{"compound": "Hf5N5O2", "space_group": "C2/m, no. 12", "system": "-0.5% uniaxial strain parallel to [010]", "method": "vdW-DF2", "density of states within about 0.4 eV of the Fermi level [states/eV per atom]": 0.121, "energy relative to the unstrained cell [meV/atom]": 0.421, "uniaxial stress, positive in tension [GPa]": -2.217}
{"compound": "Pb3Si4C5Ge2", "space_group": "Cm, no. 8", "system": "at the lattice parameters of Sn3Si4C5Ge2", "method": "r²SCAN", "density of states within about 0.4 eV of the Fermi level [states/eV per atom]": 0.221}
{"compound": "Te", "space_group": "Pbam, no. 55", "system": "4 GPa", "method": "WC", "remark": "doubtful: differences from other cells or methods may come from unequal k-meshes, smearings or other settings", "density of states within about 0.4 eV of the Fermi level [states/eV per atom]": 0.530}
{"compound": "GaAl2B3N6", "space_group": "P3m1, no. 156", "system": "4 GPa", "method": "rev-vdW-DF2", "density of states within about 0.4 eV of the Fermi level [states/eV per atom]": 0.040}